Simulation summary

Q: What does r2SCAN+rVV10 give for the (201) surface of Sr3CaS4 (Cmmm)?
A: The γ$_{surf}$ is 0.57 J m-2.